Crystal; Symmetry; System; Theory; Result
SrCaCu2Ga2; P-3m1; -; DFT (PBEsol); "mean density of states in a window of roughly ±0.2 eV centred on EF 0.718 states/eV per atom; direction-averaged ωp 5.109 eV; bare in-plane plasma frequency ωp,ab 5.763 eV; c-axis Drude plasma frequency 3.443 eV; ⟨ρλ⟩ (orientational average) 10.73 10⁻¹⁶ Ω m²; in-plane ρλ product 8.716 10⁻¹⁶ Ω m²"
VZn₃; Fm3̄m, #225; -; DFT (PBEsol); "mean density of states in a window of roughly ±0.2 eV centred on EF 0.741 states/eV per atom; avg. Fermi velocity vF 3.037 10⁵ m/s; spin polarisation near the Fermi level 61.44 %; G_VRH 39.86 GPa; VRH Young's modulus 107.2 GPa; Poisson's ratio (Voigt–Reuss–Hill average) 0.344"
CaMgYWO₆; Cm, #8; -; DFT (PBEsol); "mean density of states in a window of roughly ±0.2 eV centred on EF 0.485 states/eV per atom; G_VRH 66.24 GPa; VRH Young's modulus 174.5 GPa; Poisson's ratio (Voigt–Reuss–Hill average) 0.317; longitudinal wave speed cL in a polycrystal 6.523 km s⁻¹; transverse wave speed cT in a polycrystalline solid 3.374 km s⁻¹"
Hf₅Si; R32, #155; in the Ti₅Si lattice; r2SCAN+rVV10; mean density of states in a window of roughly ±0.2 eV centred on EF 0.624 states/eV per atom
Ta₃Mo₅; Im3̄m, #229; in the V₃Mo₅ lattice; vdW-DF3-opt1; mean density of states in a window of roughly ±0.2 eV centred on EF 0.447 states/eV per atom
Mn₂CoSn; F4̄3m, #216; (111) in-plane biaxial strain of +1%; optB88-vdW; "mean density of states in a window of roughly ±0.2 eV centred on EF 1.362 states/eV per atom; avg. Fermi velocity vF 2.063 10⁵ m/s"
Mo₆N; P3̄1m, #162; -; DFT (r2SCAN); mean density of states in a window of roughly ±0.2 eV centred on EF 0.821 states/eV per atom
Ag4Mg2InGa; P4/mmm; -; r2SCAN+SOC; mean density of states in a window of roughly ±0.2 eV centred on EF 0.195 states/eV per atom